Computed values

Compound, Symmetry, Case, Theory, Remark, Cell spin magnetic moment [Bohr magnetons], Largest atomic spin magnetic moment [Bohr magnetons]
rhombohedral lithium niobate, R3c, "point defect In_Nb, on 1 of 8 sublattice sites", PBEsol, -, 2, 0.375
K₃BiO₄, P-1, "neutral point defect V_K (site 1 of 3), calculated in a cell of 32 atoms", LDA, -, 0.993, 0.557
NbCl₂BrI, Immm, "neutral point defect Cuᵢ, calculated in a cell of 30 atoms", BEEF-vdW, -, 0.998, 0.238
Cd₄Hg₂S₃Te₃, P1, "neutral point defect Te_Cd (site 2 of 4), calculated in a cell of 24 atoms", r2SCAN, doubtful, 0.110, 0.029
Cs2ZrBr5I, I4mm, "Ba substituting for Cs, 1 in 8", PBEsol, -, 1, 0.209
Ba₃CaTe₄, P2/c, "neutral point defect V_Ba (site 2 of 3), calculated in a cell of 32 atoms", PBEsol, "doubtful: the moment doesn't fit the electron count, so bands are partly filled on this k-mesh", 1.159, 0.127
AgTl2CrCl6, C2/m, "In substituting for Tl, 1 in 8", r2SCAN+rVV10, -, 12, 2.825
Ba3SrNb2O9, P-3m1, "Se substituting for Nb, 1 in 4", PBEsol, -, 1, 0.161
rhombohedral BiAlO₃, -, "vanadium incorporated on the Al sublattice, with 25% vanadium", N12, -, 1.998, 1.771
Rb₂TeN₂, C2/c, "neutral point defect V_Te, calculated in a cell of 30 atoms", r2SCAN+rVV10, -, 2, 0.093
La₂ScFeO₆, P-1, "neutral point defect Oᵢ, calculated in a cell of 30 atoms", PBEsol+U, not the ground state, 15, 4.113
cubic aluminum antimonide, -, "point defect Nb_Al, on 1 of 16 sublattice sites", LDA, -, 2, 1.230
CsKCd₂Sb₂, P-3m1, "neutral point defect Sb_Cd, calculated in a cell of 24 atoms", LDA, "doubtful: the moment doesn't fit the electron count, so bands are partly filled on this k-mesh", 0.589, 0.262
scheelite-type ScVO4, I41/a, "Pb substituting for V, 25% Pb", TPSS, -, 1, 0.175
cubic double perovskite strontium aluminum tantalate, -, "point defect Rh_Ta, on 1 of 4 sublattice sites", r2SCAN, -, 2, 0.945
Sr₂RuAgO₆, R3, "point defect Cs_Sr (6-fold site), on 1 of 8 sublattice sites", PBEsol, -, 3, 0.747